Computed values

## TiNbMoCo [Imm2]
PBEsol results
DOS within ~0.2 eV of EF: 1.147 states/eV per atom
average Fermi velocity: 2.869 10⁵ m/s
GH: 64.14 GPa
Young's modulus E in the Hill approximation: 174.1 GPa
ν (Hill average): 0.357
polycrystalline longitudinal sound velocity: 5.864 km/s